Within HSE06 ΔSCF on r2SCAN+rVV10 geometries, a surface O atom (bonded to 2 Hf, and to Zr of the adsorbate; 0.2 Å below the adsorbate-free surface's top heavy atom) beside intact adsorbed ZrCl4 on fluorinated monoclinic HfO2(001), with 7.6 bridging F per nm² (coverage 0.95 per nm²) (remark: its lab check passed, but had no case like this; one of several forms of this termination; the surface is metastable, as it has a lower form) is found to have a binding energy Eb of the oxygen 1s level with respect to the vacuum level of the surface without adsorbates (calibrated to one measured line) of 536.56 eV and an O 1s chemical shift referenced to the substrate's own O 1s line of 0.08 eV.
the loss of one H atom from adsorbed CH₃CH₂OH to the Ir(111) surface, leaving CH₃CHOH* and H*, at a PF₃ precoverage of 2.9 per nm² (1.03 nm² of surface per periodic cell) was studied in r2SCAN+rVV10//rev-vdW-DF2 (remark: not checked against measurements), where its energy of reaction with all species adsorbed separately equals -0.34 eV.